DFT (r2SCAN) predicts that cleavage through a sheet of W on Mo sites in the (100) plane of Mo [Im-3m] (2.52 W per nm² or 1 per 4 primitive cells of the plane, neutral cell, cut between atomic planes 1.58 Å apart) (remark: not checked against measurements; r2SCAN probably overstates the clean faces' magnetism) has a relaxed work of separation (both faces together) of 6.99 J/m².